Computed values

According to HSE, the Hf2Ga2Al(100) surface (Fdd2, orthorhombic) (d_slab = 4.7 Å) (remark: doubtful: it includes the strain energy of another functional's geometry) has a surface energy σ of 1.7 J/m^2. At the r²SCAN level, MgPdGa (Pnma, orthorhombic) shows a density of states within about 0.4 eV of the Fermi energy of 0.294 states/eV per atom. At the r2SCAN+D3(BJ) level, Y2SSe2 (R3m) shows a harmonic average of the effective mass of holes over crystal directions of 1.008 m₀. At the AM05 level, Hf4Ti4C5 (R3m, rhombohedral) (remark: doubtful: it includes the strain energy of another functional's geometry) shows a formation enthalpy of -0.8 eV per atom. At the GGA-PBEsol level, Mg2AuZn3 (R-3m) shows a formation enthalpy of -0.3 eV per atom. At the r²SCAN level, Zn7Al (I4/mmm, tetragonal) shows a lattice parameter a of 3.879 Å, a cell parameter along the c axis of 15.51 Å, a ρ_calc of 6.899 g/cm3, a mean nearest-neighbour (NN) spacing of 2.729 Å and a minimum nearest-neighbour distance of 2.725 Å. At the LDA level, the (100) surface of AgCuIn2Te4 (I-42m) (9.5 Å film) (remark: doubtful: it includes the strain energy of another functional's geometry) shows a surface energy σ of 0.9 J/m^2. According to r2SCAN+D3(BJ), a sheet of Zr3TiSe2Te6 (P2/m) (1 layer) has a mean nearest-neighbour (NN) spacing of 2.766 Å, a vertical distance between the top and bottom atoms of 3.713 Å, a lattice parameter a of 3.890 Å and a lattice parameter b of 13.48 Å. At the HSE level, hexagonal Cu3P shows a density of states within about 0.4 eV of the Fermi energy of 0.073 states/eV per atom. According to r²SCAN, the Bi4S5Se(010) surface (C2/m, monoclinic) (d_slab = 6.1 Å) has a surface energy σ of 0.3 J/m^2. According to GGA-PBEsol, KReClF5 (I4mm) (remark: doubtful: the cell and its end members may not have kept one structure) has an energy relative to the composition-weighted average of KReF6 and KReCl6 in their Fm-3m forms of -7.020 meV per atom. At the GAM level, the (010) surface of RhCu5Al6 (Cmmm) (6.3 Å film) (remark: doubtful) shows a workfunction of 4.5 eV. According to GGA-PBEsol, Cu replacing Ni in W2RuNi (P4/mmm, tetragonal) (1/8 substitution) has a ΔE_sub of 0.7 eV. At the HSE level, Ba2SrCaP2O (Immm, orthorhombic) shows a θD from elastic constants of 311.4 K. According to r2SCAN+rVV10, Pb replacing Ge in MgAg2GeS4 (I-4, tetragonal) (1/5 substitution) has a ΔE_sub of 1.1 eV. According to MACE-MPA-0 (machine-learned potential), CrFeCoGa (F-43m, cubic) has a compression modulus of 171 GPa.